Simulation summary

When EuF3 (Pnma) is measured, the formation enthalpy is -1571 kJ/mol, or -4.071 eV/atom (298 K). orthorhombic EuF$_3$ was studied in DFT-PBE, where its formation energy per atom equals -3.6 eV/atom. Measurements on TiC (Fm-3m) find a formation enthalpy of -184.1 kJ/mol, or -0.954 eV/atom (298.15 K, oxygen bomb calorimetry). Within revPBE+D3, cubic TiC is found to have a formation energy per atom of -0.9 eV/atom. Within r2SCAN+D3, Pd(IO$_3$)$_2$ (space group Pbca) is found to have a formation energy per atom of -0.3 eV/atom. Within vdW-DF-cx, Tm2ZnS4 (space group Pnma) is found to have a formation energy per atom of -1.8 eV/atom.